[r2SCAN] trigonal Au3Mg2Sc (P-3m1): computed bandgap energy = 0.00 eV
[r2SCAN] Pd3Bi2Se2 (C2/m): mass density = 9.52 g/cm^3, energy relative to competing phases = -1 meV/atom, cohesive energy of the solid = 3.51 eV/atom, density of states at the Fermi energy = 0.28 per eV per atom
[r2SCAN+U] monoclinic Al7GaCu4O16 (P2/m): volume per atom = 9.4 Å³/atom
[r2SCAN+rVV10] KErTe2 (R-3m), (10-11) surface: surface energy per unit area = 0.56 J m⁻²
[HSE06] hexagonal ZnTe (P6422): computed bandgap energy = 1.43 eV [experiment: ZnTe (F-43m): band gap 2.3 eV (300 K)]
[r2SCAN+U] monoclinic Cr3NaO8 (C2/m): volume per atom = 13.1 Å³/atom
[r2SCAN+rVV10] monoclinic Bi4K4Cs (C2/m), (101) facet: surface energy per unit area = 0.30 J m⁻²
[RPBE] enargite-type Cu3SbS4, (100) facet, slab: large: RPBE-calculated oxygen adsorption energy ΔE_O* = 1.73 eV